Simulation summary

Boltzmann equation in the hybrid HSE06 gives NiGeB$_2$O$_6$ (R$\bar{3}$, No. 148) (remark: without scattering by spins) a HSE06 Boltzmann-transport lattice thermal conductivity anisotropy (highest/lowest direction) at room temperature of 1.39, a κ$_L$ along the lowest-κ direction at room temperature (HSE06, BTE) of 15.50 W/(m·K), a HSE06-BTE ⟨κ$_l$⟩ at room temperature of 19.55 W/(m·K) and a κ$_l$,avg (HSE06, T = 300 K, grain size 20 nm) of 6.69 W/(m·K).